Computed values

According to DFT-HSE06, Mn_Si in disilicon dinitride oxide (Si₂N₂O) (Cmc2₁) (charge 0, spin 3/2, about C1 symmetry, nucleus: Mn with 1 O at 1.77 Å and 3 N at 1.81 to 1.84 Å, part of the defect and with the most spin) (remark: transition-metal guests' couplings missed their lab check; the orbital term is left out, and may be large) has a lowest-magnitude ⁵⁵Mn principal HFCC Aii of -62.7 MHz, a ⁵⁵Mn principal HFCC Aii (intermediate in magnitude) of -96.0 MHz, a ⁵⁵Mn hyperfine matrix eigenvalue with the largest absolute value of -140 MHz and a core-polarization contribution to the ⁵⁵Mn isotropic hyperfine constant of -233 MHz.